First-principles data

Mo2NbSe8W (#25); r2SCAN+D3(BJ); enthalpy of formation: -0.77 eV per atom